Task: estimate the r2SCAN result for a (116)-oriented surface of tetragonal LiGe (space group I41/amd, tetragonal).
Answer: E_surf 0.6 J m-2